the reaction Rh(Me-amd)(CO)2* → Rh(CO)2* + Me-amd* on Rh(111) precovered with 10.2 Si per nm², 1.57 nm² cell, Me-amd: N,N'-dimethylacetamidinate by optB88-vdW//rev-vdW-DF2 (remark: the same calculation in rev-vdW-DF2 missed its lab check on clean surfaces' barriers; the surface itself rearranges; it binds differently on the clean surface) → E$_{TS}$(covered) − E$_{TS}$(clean), both relative to the gas phase -0.15 eV